According to HSE06, the (100) surface of In3Al2P5 [C2] (4.5 Å film) has an ionization potential of 6.00 eV.
According to HSE06, the (11-20) rhombohedral Ga4N3P surface [#160] (t_film = 8.3 Å) has an ionization potential of 5.22 eV.
At the PBEsol level, the (11-20) surface of Cd3ZnS4 [R3m] (8.1 Å film) shows an ionization potential of 6.03 eV.
According to PBEsol, the (11-20) rhombohedral BaReF6 surface [#166] (t_film = 3.7 Å) has an ionization potential of 5.10 eV.
At the PBEsol level, the (10-10) rhombohedral GaBiTe2 surface [#166] (t_film = 5.1 Å) shows an ionization potential of 4.33 eV.
According to r2SCAN+D3(BJ)-ATM, a sheet of YPSe4 [P-1] (1 layer) has an ionization potential of 6.28 eV.
According to PBEsol, the (001) orthorhombic Rb2CdO2 surface [#60] (t_film = 9.4 Å) has an ionization potential of 3.25 eV.
According to SOGGA, the (010) surface of ZnInGeAs3 [Cm] (6.1 Å film) has an ionization potential of 4.89 eV.